rev-vdW-DF2 gives an ordered monolayer of the carboxylic acid C13H26O2 (R-COOH → RCOO* + ½ H2, R = dodecyl) on bare (111)-oriented copper surface (1-molecule cell, 4.55 molecules/nm²) (remark: this kind of calculation missed its lab check; such tilts were far too large) an inclination of the molecular tails to the surface normal of 37 degrees.
rev-vdW-DF2 predicts that an ordered monolayer of the thiol C10H5F17S (R-SH → RS* + ½ H2, R = 1H,1H,2H,2H-perfluorodecyl) on bare (110)-oriented tungsten surface (1-molecule cell, 2.36 molecules/nm²) (remark: this kind of calculation missed its lab check; such tilts were far too large) has an inclination of the molecular tails to the surface normal of 55 degrees.
rev-vdW-DF2 predicts that an ordered monolayer of the phosphonic acid C12H27O3P (R-PO(OH)2 → RPO3* + H2, R = dodecyl) on bare (110)-oriented molybdenum surface (1-molecule cell, 3.58 molecules/nm²) (remark: this kind of calculation missed its lab check; such tilts were far too large) has an inclination of the molecular tails to the surface normal of 50 degrees.